First-principles data

| Formula | Space group | Method | Remark | Top optical phonon [cm⁻¹] |
|---|---|---|---|---|
| MgSiCSe | #160 | MACE-MPA-0 (machine-learned potential) | without LO-TO splitting | 764 |